{"compound": "gaseous InMe2(NCO)", "system": "name: (isocyanato)dimethylindium", "method": "G0W0@ωB97X-D3(BJ)//ωB97X-D3(BJ)", "remark": "not checked against measurements", "vertical ionization energy from occupied level 8 (counted from the HOMO, degenerate levels as one) [eV]": 16.7, "vertical ionization energy from occupied level 9 (counted from the HOMO, degenerate levels as one) [eV]": 22.2, "vertical ionization energy from occupied level 10 (counted from the HOMO, degenerate levels as one) [eV]": 22.2, "vertical ionization energy from occupied level 11 (counted from the HOMO, degenerate levels as one) [eV]": 24.8, "vertical ionization energy from occupied level 12 (counted from the HOMO, degenerate levels as one) [eV]": 27.6, "vertical ionization energy from occupied level 13 (counted from the HOMO, degenerate levels as one) [eV]": 32.7}
{"compound": "hexagonal tantalum nitride", "space_group": "P-6m2", "system": "Cuᵢ migration", "method": "optB86b-vdW on r²SCAN geometries", "remark": "not checked against measurements; a lower path may be missing", "in-plane migration barrier, (001) plane [eV]": 3.86, "upper bound on the barrier to 3D long-range migration, Em [eV]": 4.97}
{"compound": "gaseous V(SiMe3)Cl3⁻", "system": "triplet, anion of: trichloro(trimethylsilyl)vanadium", "method": "ωB97X-D3(BJ)", "zero-point vibrational energy [eV]": 3.126}
{"compound": "OH-covered bixbyite In₂O₃(111), bridging OH site density 3.4 per nm²", "system": "reaction O-H* + SnBr4 → O-SnBr3* + HBr (first ligand exchange), 1.78 nm² supercell", "method": "r²SCAN+rVV10", "remark": "this method missed its lab check on barriers; a lower path may exist; the saddle may be that of another motion", "energy barrier measured from an intermediate [eV]": 1.86, "ETS relative to separated reactants [eV]": -0.53, "reverse activation barrier with an intermediate as starting state [eV]": 1.06, "overall barrier height, largest energy difference between any state and a later, higher one, counting desorption [eV]": 2.29}